Simulation summary

Mg5Cd3S8 in P-4 by GLLB-SC → hole mass (harmonic mean over directions) 0.693 m_e
Mo2S3Te in Imm2, +0.8% uniaxial strain along [100] by LDA → hole mass (harmonic mean over directions) 2.506 m_e
Sr2HfZrO6 in Fm-3m, cubic by r2SCAN → hole mass (harmonic mean over directions) 1.298 m_e
BaSrF2Cl2 in R-3m, rhombohedral by PBEsol (remark: doubtful) → hole mass (harmonic mean over directions) 3.972 m_e
TiSi3O8 in P-4m2, +2% uniaxial strain along [001] by PBEsol (remark: doubtful) → hole mass (harmonic mean over directions) 1.542 m_e
ZnSiN2 in R3m by PBE → hole mass (harmonic mean over directions) 0.593 m_e
Na2SnAs2 in Ibam, orthorhombic by PBEsol (remark: doubtful) → hole mass (harmonic mean over directions) 0.333 m_e
Na2MnV3O8 in R3, rhombohedral by PBE (remark: not the ground state; doubtful: the gap is so narrow that the bands may be inverted) → hole mass (harmonic mean over directions) 2.862 m_e
ScGe2SbS5 in P3m1, trigonal, -1% biaxial strain in the (0001) plane by rev-vdW-DF2 (remark: doubtful) → hole mass (harmonic mean over directions) 1.252 m_e
CuAg2TeS3I in Cm, monoclinic by PBE → hole mass (harmonic mean over directions) 0.818 m_e
β-SnS by revPBE → hole mass (harmonic mean over directions) 0.133 m_e; vs measured: SnS (orthorhombic, Pnma): hole mass = 0.95 m_e (density-of-states)
RbScHf2O6 in Amm2, orthorhombic, at 5 GPa by r2SCAN → hole mass (harmonic mean over directions) 1.734 m_e
InS in P6_3/mmc, hexagonal by LDA (VWN) → hole mass (harmonic mean over directions) 0.189 m_e
Y4S3Te3 in R3m by PBE+D3(BJ) (remark: doubtful: the gap is so narrow that the bands may be inverted) → hole mass (harmonic mean over directions) 0.386 m_e
ScAlO3 in R3c, rhombohedral, +2% biaxial strain in the (0001) plane by PBE → hole mass (harmonic mean over directions) 1.006 m_e, energy relative to the unstrained cell 10.80 meV/atom, mean in-plane stress, positive in tension 8.712 GPa
In2SeS in P-6m2, hexagonal by r²SCAN+rVV10 → hole mass (harmonic mean over directions) 0.256 m_e
Mg3Cd5O8 in Pm, monoclinic by PBEsol → hole mass (harmonic mean over directions) 0.424 m_e
Mg5ZnO6 in C2/m, +2.4% biaxial strain in the (001) plane by PBEsol (remark: doubtful) → hole mass (harmonic mean over directions) 2.056 m_e
Al3AsP2 in P3m1, trigonal by LDA → hole mass (harmonic mean over directions) 0.311 m_e, shear modulus (Hill average) 47.06 GPa, Young's modulus (Hill average) 118.9 GPa, elastic constant C11 155.6 GPa, elastic constant C12 52.60 GPa
W2Se3Te, isolated sheet by PBE → hole mass (harmonic mean over directions) 0.459 m_e
AlHf2TaO8 in I-4 by PBE → hole mass (harmonic mean over directions) 1.964 m_e
TiGeO4 in P-42_1m, tetragonal, on the lattice of SnGeO4 by PBE → hole mass (harmonic mean over directions) 1.849 m_e
BaPbS2 in R-3m by PBEsol (remark: doubtful) → hole mass (harmonic mean over directions) 0.361 m_e
SnGeO2 in P4/nmm, tetragonal, +1.6% biaxial strain in the (001) plane by LDA (VWN) (remark: doubtful) → hole mass (harmonic mean over directions) 0.949 m_e